Computed values

* α-cristobalite SiO2(101) with 4.9 single silanols per nm², reaction O-Ni(C5H5)* + NH3 → O-Ni(NH2)* + CpH (co-reactant's ligand exchange; following O-H* + NiCp2 → O-Ni(C5H5)* + CpH; the grafted Ni is bonded to one O of the surface), 1.63 nm² cell: RPBE//r2SCAN+rVV10 (remark: not checked against measurements) adsorption energy before reaction (negative if bound) -0.43 eV, energy of reaction between isolated reactants and isolated products 1.18 eV, overall reaction energy at the best site found, separated reactants to separated products 1.03 eV, reaction energy to the adsorbed product state, referenced to the separated reactants, before desorption 1.14 eV, ΔE_des of the gaseous product 0.04 eV